First-principles data

[HSE06] cobalt indium oxide (Co3In2O8) in C2/m, no. 12: magnetic moment per atom = 0.1 μ_B/atom